First-principles data

## SnPtS4 [P2/m, monoclinic]
DFT-LDA results
electron effective mass: 0.46 electron masses

## L11 NiCu [R-3m], (10-10) surface, 5.1 Å film
GGA-PBE results
work function: 4.70 eV

## TiGaCl6 [R3, rhombohedral], 2D slab, number of layers: 2
r²SCAN results
magnetic moment: 0.12 μB per atom

## rutile TiO2, (101) slab, thickness t = 9.9 Å
HSE03 results
theoretical smallest direct gap: 3.455 eV
observed: bulk TiO2 (rutile, P42/mnm): smallest direct gap = 3.2 eV

## MgGeO3 ilmenite, (0001) slab, thickness t = 9.2 Å
MACE-MPA-0 (machine-learned potential) results
surface energy: 1.03 J/m²

## GaAlO3 [R3c, rhombohedral], V(Al)^{0}, 40-atom simulation cell, with respect to the elemental phases
DFT-LDA results
remark: doubtful: it includes the strain energy of another functional's geometry
formation energy: 13.16 eV

## YScO3 [R32], N substituting for O (site 1 of 2), 1 in 18
GGA-PBEsol results
net spin moment of the cell: 1 μB
largest spin moment on one atom: 0.508 μB

## La2O3 [P-3m1, trigonal], with -1% equibiaxial strain applied parallel to (0001)
GGA-PBE results
theoretical widest gap near the Fermi level: 3.890 eV
theoretical gap between filled and empty levels: 3.890 eV
observed: unstrained La2O3 (hexagonal, P-3m1): band gap = 5.8 eV